crystal & space group & system & functional & remark & result \\
\hline
amorphous As2Se3 & - & reaction As-As + HCl → As-Cl + H-As of one molecule with one As-As bond, at one 2.48 Å bond picked as typical, with the attacked As bonded to 2 Se and 1 As, and the leaving As to 2 Se and 1 As at angles of 97° and 102° to the bond, before the molecule comes & r2SCAN+rVV10 & a learned potential made the glass & net atomic charge on the attacked As (Bader) 0.33 e; q$_{Bader}$(leaving As) 0.36 e \\
CH3C(O)CHC(CH2)O adsorbed on Al/Cu-terminated θ-CuAl2(101) & - & - & rev-vdW-DF2 & - & shortest interfacial C–Al bond, adsorbate C to surface Al 2.16 Å; shortest interfacial O–Al bond, adsorbate O to surface Al 1.82 Å; shortest interfacial C–Cu bond, adsorbate C to surface Cu 2.27 Å; longest carbon-carbon bond length in the adsorbate 1.50 Å; longest C-O bond length in the adsorbate 1.34 Å \\
In-Ga-Zn oxide (amorphous, 3:2:1 metal atomic ratio) & - & O atom (neighbours Zn at 1.98 Å (which has 4 O), In at 2.11 Å (5 O), In at 2.24 Å (5 O), In at 2.26 Å (5 O); 2.55 Å from the defect) at an O vacancy holding one H (charge -1; as H on metal; the missing O was bonded to 1 In, 1 Ga and 2 Zn; nearest metals Ga at 1.8 Å, Zn at 2.1 Å, In at 2.4 Å, Zn at 2.7 Å and Ga at 3.2 Å) & r2SCAN ΔSCF & not checked against measurements; a learned potential made the glass; it may ionize in a larger cell; metals trap two of the electrons, and in HSE06 such forms are almost never as stable as charge +1; without the cell's charged background, about 0.2 eV higher per unit of positive charge & XPS chemical shift ΔE$_{b}$ of the O 1s level relative to its mean in the defect-free film 0.03 eV \\
the gas-phase dissociation InCl2(iPr-amd)⁻ → InCl2 + iPr-amd⁻ & - & iPr-amd: N,N'-diisopropylacetamidinato & ωB97M-V//ωB97X-D3(BJ) & not checked against measurements & dissociation energy at 0 K 2.85 eV \\
Ni(CO)$_{4}$* → Ni(CO)$_{3}$* + CO* on NiSi$_{2}$(111) with Si termination and a CH$_{3}$ precoverage of 5.2 per nm² & - & A = 1.15 nm² & RPBE//rev-vdW-DF2 & the reactant is unbound in this method, so this means little & E$_{a}$ from the adsorbed reactant 1.55 eV \\
La-doped Pbcn HfO$_{2}$ (12.5 cat.% La) with compensating O vacancies on 3.12% of O sites & - & on a (001) polar-phase template at -2% epitaxial strain, in its own energetically favored orientation, one Hf$_{28}$La$_{4}$O$_{62}$ quasirandom configuration & HSE06 on r2SCAN+rVV10 geometries & not checked against measurements & calculated band gap (counting any defect levels) 5.10 eV \\
bare Cu(111) & - & Si atom (bonded to 4 O) of intact adsorbed Si(OMe)4, coverage 1.14 per nm² & r2SCAN ΔSCF on r2SCAN+rVV10 geometries & not checked against measurements; the hole is probably overscreened in this small cell & core-level Si 2p3/2 binding-energy shift (relative to Si bonded to 4 O in gaseous Si(OMe)4, after adding the adsorbate-free surface's work function) 0.12 eV; final-state (screening) part of the Si 2p3/2 shift (relative to Si bonded to 4 O in gaseous Si(OMe)4, after adding the adsorbate-free surface's work function) -1.69 eV \\
wurtzite AlN with Li on 2.08% of the cation sites and Hf on 4.17% of the cation sites & - & stress-free, one quasi-random Al45Hf2LiN48 cell, lowest unconstrained path found for polarization reversal in 48 formula units & r2SCAN+rVV10 & - & saddle-point volume per cation site 21.55 Å³; c/a (TS) 1.615; calculated band gap (at the transition state) 3.73 eV \\
amorphous In-Ga oxide (In:Ga = 1:5) & - & Ga atom (bonded to 5 O; 3.95 Å from the defect) (the higher in coupling of 2 such) at an O vacancy holding one H (charge -1; as H on metal; the missing O was bonded to 3 Ga; nearest metals Ga at 1.8 Å, Ga at 1.8 Å, Ga at 2.6 Å, Ga at 3.4 Å and Ga at 3.5 Å) & LAK on r2SCAN geometries & such values missed their lab check; a learned potential made the glass; metals trap two of the electrons, and in HSE06 such forms are almost never as stable as charge +1; includes a lasting rearrangement of the glass & ⁷¹Ga NMR quadrupolar coupling parameter C_Q -12.3 MHz \\
In-Ga-Zn oxide (amorphous, 1:4:1 metal atomic ratio) & - & In atom (bonded to 5 O; 3.78 Å from the defect) at an O vacancy holding one H (charge -1; as H on metal; the missing O was bonded to 2 Ga and 1 Zn; nearest metals Zn at 1.6 Å, Ga at 1.7 Å, Ga at 1.9 Å, Ga at 3.2 Å and Ga at 3.2 Å) & HSE06 on r2SCAN geometries & such values missed their lab check, which had only other elements; a learned potential made the glass; metals trap two of the electrons, and in HSE06 such forms are almost never as stable as charge +1 & C_Q(¹¹⁵In) -310 MHz \\
non-crystalline SiO$_{2}$ on the ($\bar{2}$01) plane of beta-phase Ga$_{2}$O$_{3}$ & - & Si atom (bonded to 3 O at 1.60 to 1.64 Å and 1 Si at 2.28 Å; 2.6 Å from the defect's centre; 2.5 Å into the amorphous SiO2 from the interface) at an O vacancy (charge 0; 1.3 Å into the amorphous SiO2 from the interface) in a stack & HSE06 ΔSCF & atoms' shifts narrowly missed their lab check; one small model of the interface; the frozen core made Si's shifts 12% too large in test molecules & change in the same atom's Si 2p binding energy on introducing the defect -2.30 eV \\
pristine monoclinic ZrO$_{2}$(001) & - & O atom (in C5H7O2; bonded to C, and to 2 Zr of the surface) of reacted acetylacetone (enol) (split into C5H7O2 (on Zr) and H (on O)), at a coverage of 0.93/nm² & r2SCAN ΔSCF on r2SCAN+rVV10 geometries & its lab check passed, but had no case like this; the surface is metastable, as it has a lower form; other products may be lower & O 1s binding energy (referenced to the vacuum level of the adsorbate-free surface, calibrated to one measured line) 537.94 eV; O 1s relative binding energy (substrate line set to zero) 2.26 eV; O 1s initial-state shift vs. the substrate line 1.50 eV; final-state term of ΔE$_{B}$(O 1s) relative to the substrate peak 0.76 eV \\
ordered Hf$_{0.5}$Zr$_{0.5}$O$_{2}$ & Pc & Ta$_{Hf}$-Mg$_{Hf}$ associate, chemically ordered alloy, most stable configuration at every charge state & HSE & its two charges lie on unlike sites or axes; not checked against measurements & double acceptor level (−1/−2) above E$_{v}$ 5.00 eV; pressure coefficient of ε(-1/-2) − E$_{V}$ 16 meV/GPa; pressure coefficient of E$_{C}$ − ε(-1/-2) -6 meV/GPa \\
step N$_{2}$H$_{4}$* → NH$_{2}$NH* + H* on TMM-precovered Ru(0001) (2.9 TMM/nm²) & - & 1.02 nm² cell, tmm: trimethylenemethane & rev-vdW-DF2 & this method missed its lab check on clean surfaces' barriers; any barrier to entering the layer is left out & apparent activation barrier, referenced to the gas-phase reactant 0.07 eV \\
bixbyite indium oxide & - & O$_{i}$-Zr$_{In}$ associate, ground-state configuration in each charge state & r²SCAN & the pair may not be bound; one charge would lose its carrier to a band; not checked against measurements & double donor level (+2/+1) above E$_{v}$ -0.32 eV; pressure coefficient of ε(+2/+1) − E$_{V}$ -15 meV/GPa; pressure coefficient of E$_{C}$ − ε(+2/+1) 49 meV/GPa \\
O-deficient, N-doped tetragonal HfO$_{2}$ (P42/nmc) with 3.12% N on anion sites and 1.56% compensating vacancies on O sites & - & lattice-matched to the (111) plane of the polar phase at -2% biaxial strain, in its own lowest-energy orientation, Hf$_{32}$O$_{61}$N$_{2}$ supercell & HSE06 on r2SCAN+rVV10 geometries & not checked against measurements; the tetragonal cell is distorted, and is tetragonal only on average & highest occupied level relative to that of the polar Pca2_1 film, aligned at the anions 0.26 eV; conduction-band-minimum shift from the polar Pca21 film's value, anion-aligned 0.70 eV \\
the gas-phase reaction Mo(Me-amd)3 → Mo(Me-amd)2 + Me-amd & - & Me-amd: N,N'-dimethylacetamidinato & a collision-limit estimate on PBE0-D3(BJ) & not checked against measurements & log10 of an upper bound on the high-pressure rate constant in s⁻¹ at 200 °C -16.1; log10 of an upper bound on the high-pressure rate constant in s⁻¹ at 300 °C -9.8; log10 of an upper bound on the high-pressure rate constant in s⁻¹ at 400 °C -5.3 \\
otherwise clean Si0.5Ge0.5(001)-2×1, strained to the lattice of Si (−2.0%) & - & reaction SnH2* → SnH* + H* (decomposition of an adsorbed fragment; the group's H moves to a surface Ge atom that is bonded to its site) bridging neighbouring atoms of two dimers in one row (Si and Si), 2.36 nm² cell & r2SCAN+rVV10 & not checked against measurements; a state with two lone dangling bonds may have a lower, spin-polarized form; one random arrangement of the alloy & reaction energy -0.19 eV \\
dititanium nitride (Ti$_{2}$N) & P4$_{2}$/mnm & S at a vacancy trap on the N sublattice, S coordination: 6 Ti, incl. E$_{f}$(V_N) vs. elemental N, S source: S$_{2}$ gas & r2SCAN+rVV10 on rescaled r2SCAN geometries & not checked against measurements & E$_{sol}$ (no ZPE) 1.81 eV; ΔE$_{sol}$ (with r2SCAN ZPE correction) 1.87 eV \\
CH$_{3}$ on the methylcyclopentadienyl-modified Rh(211) slab (initial MeCp surface density 1.7 per nm²) & - & A = 1.78 nm² & rev-vdW-DF2 & the layer has a lower arrangement that the search missed & net Bader charge of the adsorbate -0.23 e; adsorption-induced work function change -0.07 eV; upper end of the adsorbate's harmonic vibrational spectrum 3000 1/cm \\
InAl3As4 & P-43m & interstitial Na, an ordered alloy & HSE06 + a hydrogenic model with r2SCAN's band mass & a lower state may be missing; this method missed its lab check & donor level (+1/0) above E$_{v}$ 2.10 eV; donor level (+1/0) below E$_{c}$ 0.06 eV \\
single Re atom on free-standing ML h-BN with an N-rich 5-7 tilt grain boundary (N-N bonds, misorientation 21.8°) & - & - & HSE06+rVV10 on r2SCAN+rVV10 geometries & the same calculation in r2SCAN+rVV10 missed its lab check & E$_{bind}$ at the most favourable binding site, free-atom reference, positive when bound 1.47 eV; relative energy of the deepest site (zero: adatom on pristine sheet) -1.26 eV \\
reactant complex (RC) of the oxidative addition Pt(CH$_{3}$)$_{2}$(CO)(g) + Cl$_{2}$(g) → Pt(CH$_{3}$)$_{2}$Cl$_{2}$(CO)(g) & - & spin multiplicity 1 & PW6B95-D3(BJ)//ωB97X-D3(BJ) & not checked against measurements & 298 K enthalpy referenced to the isolated reactants -39.9 kJ/mol \\
beta-gallium oxide & C2/m & O$_{i}$-In$_{Ga}$ associate, charge -1, spin 1/2, on the Ga site with 6 O at a mean 2.00 Å, about C1 symmetry, nucleus: O with 3 Ga at 1.86 to 1.92 Å, 2.15 Å from the atom with the most spin & PBEsol on HSE06 geometries & this charge is never the stable one & isotropic ¹⁷O HFCC -47.6 MHz; uniaxial hyperfine constant b of the oxygen-17 nucleus (A∥ = a + 2b) -32.9 MHz; e²qQ/h for ¹⁷O 3.39 MHz; atomic spin population (Voronoi partitioning) 0.196 electrons \\
CHF3 adsorbed on hydroxylated wurtzite ZnO(0001), with 5.6 bridging OH per nm² & - & coverage 0.92 per nm², intact & r2SCAN+rVV10 & not checked against measurements; the slab has an unscreened polarization field; a bond of the surface opens & adsorption energy, defined as E(adsorbate/surface) − E(surface) − E(free adsorbate) -0.42 eV \\
silicon-I & - & In$_{Si}$-Au$_{Si}$ associate, charge 0, spin 1, about C3v symmetry, nucleus: Si with 4 Si at 2.35 to 2.36 Å, 5.93 Å from the atom with the most spin, mean of 6 alike & HSE & the ground state is unsure; the isotropic part lacks core polarization & eigenvalue of A(²⁹Si) closest to zero -5.96 MHz; median-magnitude eigenvalue of A(²⁹Si) -6.18 MHz; silicon-29 hyperfine interaction along the principal axis of strongest coupling -12.4 MHz \\
(10$\bar{1}$0)-oriented AlN whose outermost Al atoms each carry one NH$_{2}$ and whose outermost N atoms each carry one H & - & Cl atom (bonded to B; accepting an H bond from N; one of 2 alike) of intact adsorbed BCl3, at a coverage of 1.08/nm² & r2SCAN+rVV10 & - & Cl–B bond length 1.87 Å; d(H···A) of the H-bond accepted from N 2.33 Å; perpendicular height above the outermost heavy atom of the adsorbate-free substrate 1.3 Å \\
wurtzite gallium nitride & P6$_{3}$mc & Mn$_{Ga}$-Mg$_{Ga}$ associate, charge -1, Cs symmetry, local vibrational mode: the 4th highest of 4, in a phonon gap & r²SCAN & its lab check passed, but had no case like this & ω$_{harm}$ 358 1/cm; harmonic wavenumber ν̃ of the ²⁶Mg-labelled defect (²⁶Mg replacing ²⁴Mg) 354 1/cm \\
bare anatase TiO$_{2}$(001) surface & - & etch step *TiF3 + HF(g) → *TiF3-F + H (on 1 OH) (HF splitting its H-F bond; once the site has reacted with 3 HF), cell area 1.28 nm² & r2SCAN+rVV10 & the surface is metastable, as it has a lower form & length of the newly formed Ti-F bond in the product 1.89 Å \\
oxidation of the Ge–H bond in the SiGe cluster model Ge(SiH$_{3}$)(OH)$_{2}$–H by H$_{2}$O$_{2}$ in aqueous solution & - & extra explicit H2O: 3, etchant: 1 mol/L, reaction type: multistep oxidation & ωB97M-V/SMD//B3LYP-D4 & this method missed its lab check; in ωB97M-V/SMD it lies below a neighboring minimum, so is no barrier from that side & Gibbs activation energy ΔG‡ of TS1 measured from the separate reactants (2 H transfers with formation of the Ge-O bond, 25 °C) 84.6 kJ/mol \\
HfF$_{4}$ + SiH$_{2}$I$_{2}$ → HfF$_{3}$I + SiH$_{2}$FI (gas-phase ligand exchange) & - & - & transition-state theory with Eckart tunneling on ωB97M-V//ωB97X-D3(BJ) & not checked against measurements & high-pressure-limit log₁₀(reaction efficiency per collision) at 100 °C -9.5; high-pressure-limit log₁₀(reaction efficiency per collision) at 200 °C -8.6; high-pressure-limit log₁₀(reaction efficiency per collision) at 300 °C -8.0; high-pressure-limit log₁₀(reaction efficiency per collision) at 400 °C -7.5 \\
4H-silicon carbide & - & Sc$_{Si}$-Be$_{Si}$ associate, 4H polytype, charge 0, spin 1/2, on the quasi-cubic site of Si and the quasi-cubic site of Si, about C1 symmetry, nucleus: C with 4 Si at 1.87 to 1.89 Å, 3.62 Å from the atom with the most spin & HSE & - & smallest-magnitude principal value of the ¹³C hyperfine tensor 7.02 MHz; intermediate-magnitude principal value of the ¹³C hyperfine tensor 7.16 MHz; largest-magnitude principal value of the ¹³C hyperfine tensor 15.9 MHz; core polarisation term of the ¹³C isotropic HFCC -2.94 MHz \\